DFT-HSE06 predicts that tetragonal GaRhBa (P4/nmm) has a bulk modulus of 22 GPa.

DFT-PBEsol gives trigonal Ti2TaC2N (P3m1) a bulk modulus of 289 GPa.

GFN1-xTB (tight binding) predicts that monoclinic Si3C (C2/m) ((001) biaxial strain, ε = +0.75%) has a density of states within about 0.2 eV of the Fermi level of 0.324 states/eV per atom, an energy relative to the unstrained cell of 0.964 meV/atom and a mean in-plane stress, positive in tension of 1.286 GPa.

DFT-PBEsol predicts that hexagonal SnPtSc (P63mc) has a formation energy of -1.0 eV per atom.

PET-OMAD-S (machine-learned potential) gives orthorhombic ordered Hg0.8Zn0.2Se0.4Te0.6 (Imm2) (applied [001]–[010] shear of +3%) an energy relative to the unstrained cell of 1.816 meV/atom and a shear stress of 0.627 GPa.

DFT-HSE06 gives BaMgZnGa2 (I-4m2) (+1% uniaxial strain along [110]) a lowest optical phonon at the zone centre (negative if imaginary) of 84.01 cm⁻¹.

GAM gives RbScGeCl6 (P312) (-0.75% biaxial strain in the (10-10) plane) a volume of 32 Å³ per atom.

PET-OMat-S (machine-learned potential) gives rhombohedral CoMnF6 (R-3) (remark: not the ground state) a bulk modulus of 30 GPa.